DFT results

Task: estimate the DFT-r2SCAN result for ZnNi2O4 (I41/a).
Answer: stabilisation of the most favourable collinear or non-collinear magnetic structure with respect to FM 0.0 meV per magnetic atom

Q: What does DFT-r2SCAN give for Ca5 Ir3 O12 (P-62m, No. 189)?
A: The stabilisation of the most favourable collinear or non-collinear magnetic structure with respect to FM is 9 meV per magnetic atom.